Simulation summary

Task: estimate the PET-OMat-S (machine-learned potential) result for a neutral Co vacancy in NbCo2Cu in Fm-3m (32-atom cell, from the pure elements).
Answer: ΔEf 1.02 eV

Q: What does HISS give for the (001) surface of ZrCo4Ge6 in I-42m (12.8 Å film)?
A: The WF is 5.27 eV.

Task: estimate the GAM result for NaHf2ZrO6 in Cm (remark: doubtful: it includes the strain energy of another functional's geometry).
Answer: enthalpy of formation -2.60 eV atom⁻¹

Q: What does MACE-MPA-0 (machine-learned potential) give for trigonal Ba3FeSn2O9 in No. 164?
A: The average volume per atom is 14.3 Å³ per atom.

Q: What does HISS give for a (110) slab of tetragonal Ag4CuZn5 in No. 123 (8.4 Å film) (remark: doubtful)?
A: The electronic DOS in a window of about ±0.2 eV centered on the Fermi energy is 0.181 states/eV per atom.

Task: estimate the r2SCAN result for a neutral Ga-on-As antisite (site 1 of 6) in In6GaPAs6 in R3m (42-atom cell) (remark: doubtful: the moment doesn't fit the electron count, so bands are partly filled on this k-mesh).
Answer: net magnetic moment of the simulation cell (spin only) 0.667 μ_B and highest spin moment of any atom 0.122 μ_B

Task: estimate the PBEsol result for NiAu2Sn4 in C2/m.
Answer: average volume per atom 21.4 Å³ per atom

Task: estimate the r2SCAN result for a neutral Sr vacancy (site 1 of 2) in BaSr3S4 in P4/mmm (32-atom cell) (remark: doubtful: the moment doesn't fit the electron count, so bands are partly filled on this k-mesh).
Answer: net magnetic moment of the simulation cell (spin only) 1.78 μ_B and highest spin moment of any atom 0.240 μ_B

Task: estimate the HSE06 result for a (10-10) slab of hexagonal Y3Pt2AgIn3 in No. 189 (20.0 Å film).
Answer: WF 3.42 eV

Task: estimate the r2SCAN result for tetragonal NiCu2Si in No. 119.
Answer: cell parameter a 3.613 Å and cell length c 6.825 Å

Task: estimate the PBEsol result for a (001) slab of monoclinic V7W2Mo2 in No. 12 (11.4 Å film).
Answer: WF 4.20 eV

Q: What does PBEsol give for a (10-10) slab of hexagonal Ca2Pd in No. 189 (6.8 Å film)?
A: The ionization potential is 2.76 eV.

Q: What does HSE06 give for orthorhombic Sn3TeO4Br2 in No. 38?
A: The harmonic mean of the directional hole effective masses is 0.691 mₑ.

Task: estimate the r2SCAN+rVV10 result for a neutral oxygen monovacancy (site 4 of 4) in triclinic Na2SVO4F3 in No. 2 (44-atom cell, from the pure elements) (remark: doubtful: it includes the strain energy of another functional's geometry).
Answer: ΔEf 2.95 eV

Q: What does HSE06 give for neutral nitrogen on the phosphorus site (site 2 of 2) in trigonal B6N3P2As in No. 156 (48-atom cell, from the pure elements) (remark: doubtful: it includes the strain energy of another functional's geometry)?
A: The ΔEf is -0.75 eV.

Task: estimate the r2SCAN result for SrPtIn in P213.
Answer: electronic DOS in a window of about ±0.4 eV centered on the Fermi energy 0.467 states/eV per atom

Task: estimate the PET-OMAD-S (machine-learned potential) result for a (0001) slab of rhombohedral Ba6Sr8Ca in No. 148 (8.5 Å film).
Answer: surface energy γ 0.29 J/m^2

Q: What does r2SCAN give for niobium at the tantalum position (next to 2 Mo, 2 Ta and 4 W) in orthorhombic Ta3W3Mo2 in No. 38 (1 in 12)?
A: The ΔE_sub is 0.06 eV.

Q: What does PBEsol give for a (001) slab of monoclinic SrCuMnTe3 in No. 11 (9.0 Å film)?
A: The electronic DOS in a window of about ±0.2 eV centered on the Fermi energy is 0.395 states/eV per atom, the DOS spin polarization near EF is 88.28 % and the highest spin moment of any atom is 3.900 μ_B.

Q: What does PBEsol+D3(BJ) give for antimony at the silicon position (site 4 of 4) in triclinic Sn4Si4CGe7 in No. 1 (1 in 8) (remark: doubtful: it includes the strain energy of another functional's geometry)?
A: The ΔE_sub is 0.78 eV.

Q: What does N12 give for a (010) slab of orthorhombic Sc2SbBi in No. 57 (10.8 Å film)?
A: The WF is 4.20 eV.

Task: estimate the PET-OMat-S (machine-learned potential) result for Pd4Pt5 in I4/mmm.
Answer: B0 208 GPa

Task: estimate the r2SCAN result for rhombohedral Ti7Al6 in No. 166.
Answer: electronic DOS in a window of about ±0.4 eV centered on the Fermi energy 0.762 states/eV per atom

Task: estimate the HSE06 result for trigonal Cd4Hg2Se5Te in No. 156.
Answer: theoretical max. energy gap near EF 0.401 eV and theoretical energy of the lowest unoccupied state relative to the highest occupied state 0.401 eV